DFT results

We ran HSE06 hybrid DFT on La on Zr's site next to Sc on Hf's site in HfZrO4 (Pc) (polar orthorhombic phase, Hf and Zr in alternate (001) planes, charge -1, spin 1/2, about C1 symmetry, nucleus: La with 8 O at 2.30 to 2.93 Å, part of the defect, 2.31 Å from the atom with the most spin) (remark: this charge is never the stable one; the isotropic part lacks core polarization) and found that its ¹³⁹La A-tensor principal component (smallest in magnitude) is 88.3 MHz, its intermediate-magnitude principal value of the ¹³⁹La hyperfine tensor is 89.0 MHz and its largest-magnitude principal value of the ¹³⁹La hyperfine tensor is 234 MHz.
We ran HSE06 hybrid DFT on fluorine substituting for oxygen complexed with a vacancy on the oxygen sublattice in hexagonal lanthanum(III) oxide (charge -1, spin 1, on the O site with 6 La at a mean 2.73 Å and the O site with 4 La at a mean 2.39 Å, about Cs symmetry, nucleus: La with 5 O at 2.31 to 2.84 Å and 1 F at 2.95 Å, 3.81 Å from the atom with the most spin, mean of 2 alike) (remark: hardly checked against measurements for such a metal; the orbital term is left out, and may be large; the isotropic part lacks core polarization) and found that its ¹³⁹La A-tensor principal component (smallest in magnitude) is 2.41 MHz, its intermediate-magnitude principal value of the ¹³⁹La hyperfine tensor is 20.2 MHz and its largest-magnitude principal value of the ¹³⁹La hyperfine tensor is 30.8 MHz.
We ran HSE06 hybrid DFT on lanthanum substituting for aluminum complexed with lanthanum substituting for aluminum in alpha-aluminium oxide (R-3c) (charge -1, spin 1/2, about C1 symmetry, nucleus: La with 10 O at 2.18 to 3.04 Å, part of the defect and with the most spin) (remark: hardly checked against measurements for such a metal; the orbital term is left out, and may be large; the isotropic part lacks core polarization) and found that its ¹³⁹La A-tensor principal component (smallest in magnitude) is 128 MHz, its intermediate-magnitude principal value of the ¹³⁹La hyperfine tensor is 138 MHz and its largest-magnitude principal value of the ¹³⁹La hyperfine tensor is 157 MHz.